MgLaNi2Ga2 (space group #164) by DFT-HSE06 -> density of states N(E) averaged over approximately EF ± 0.2 eV 0.452 states/eV per atom
MnFe2Co9 (space group P4/mmm) by r²SCAN-L -> density of states N(E) averaged over approximately EF ± 0.4 eV 0.945 states/eV per atom, spin polarisation near the Fermi level -64.32 %, maximum site-projected spin moment 3.393 Bohr magnetons
PtSSe, Cl substituting for Se in a sheet, 1 in 12 by r²SCAN+SOC (remark: doubtful: it includes the strain energy of another functional's geometry) -> substitutional energy 0.77 eV
CrZn6 (space group I4/mmm), Au substituting for Zn (site 1 of 2), 1 in 24 by DFT-r2SCAN -> cell parameter a 5.343 Å, c 7.582 Å, average of the 10 shortest interatomic distances from the doping site 2.698 Å, per-atom volume change ΔV/V0 1.252 %